DFT results

## CaF₆Pd (Fm-3m, #225)
GW (G0W0 from r2SCAN) results
calculated smallest direct gap: 6.387 eV